Computed values

Sr2MgPb2O7 (P-421m); DFT (r2SCAN); electron band mass 0.42 mₑ
ordered AlAs0.5Sb0.5 (P3m1); DFT (r2SCAN) (remark: without LO-TO splitting); highest-frequency Γ mode without LO–TO splitting 361 cm⁻¹
In3Ag5O4 (C2/m), pressurized to 6 GPa; DFT (r2SCAN); N(E) within ~0.4 eV of EF 0.254 states/eV per atom
IrCo (R-3m); WC; N(E) within ~0.4 eV of EF 1.283 states/eV per atom; maximum atom-resolved spin moment 1.447 Bohr magnetons
Th2N2Se (I4/mmm); DFT-LDA (remark: doubtful); electron band mass 0.62 mₑ
Cs4RhCuC4 (P-3m1), +1.5% equibiaxial strain in (11-20); PW91; theoretical smallest direct gap 1.015 eV
Pb2CoZnSe4 (P4/mmm); PBE+U (remark: doubtful); net magnetization 0.15 μB/atom
La2TiNiO6 (P4/mmm); DFT (PBEsol); N(E) within ~0.2 eV of EF 0.182 states/eV per atom; DOS spin polarization near EF 5.61 %
InAlO3 (R3c), +2% biaxial strain in the (0001) plane, other dimensions held; GLLB-SC; theoretical smallest direct gap 4.367 eV
SnReS3Se (P3m1); DFT-LDA; net magnetization 0.14 μB/atom
K2WAgBr6 (Fm-3m); DFT (PBEsol); a-axis lattice constant 10.57 angstrom; calculated density 4.778 g cm⁻³; ⟨dNN⟩ 2.801 angstrom
CdZn2S3 (P6_3mc); DFT (PBEsol); theoretical band gap Eg 1.47 eV
IrPd3 (P-6m2), pressurized to 2 GPa; DFT-LDA; cell volume per atom 13.9 Å³/atom
ZrTaSi2 (R-3m), on the lattice of TiTaSi2; DFT (PBE); ρ0λ within the basal plane 11.50 10⁻¹⁶ Ω m²; out-of-plane (c-axis) ρλ product 12.75 10⁻¹⁶ Ω m²
LiMnHf2F11 (Cm); PBE+U; net magnetization 0.33 μB/atom
AgNa4Cl5 (Immm); DFT (PBEsol); maximum first-shell bond length around chlorine 2.811 angstrom